Calculated properties

| crystal | case | functional | remark | kinetic energy of the atoms that stay (at the run's end, after 702 fs) [eV] | gain in potential energy (at the run's end, after 702 fs) [eV] | energy carried off by the damping that stands for the surrounding solid (at the run's end, after 702 fs) [eV] |
|---|---|---|---|---|---|---|
| adsorbate-free Mo(110) | one impact of a neutral 35 eV Ar atom, launched straight down at a 0 K slab, toward a spot 0.1 Å from the highest Mo atom, on a line 0.10 Å from a top Mo and 1.47 Å from another Mo 2.1 Å below the top | r²SCAN molecular dynamics | one trajectory, not a mean | 5.43 | 6.00 | 15.36 |